LDA run on CuInSn in R-3m, rhombohedral (remark: doubtful: it includes the strain energy of another functional's geometry) finished: energy difference ΔE with respect to the F-43m phase = 0.76 meV/atom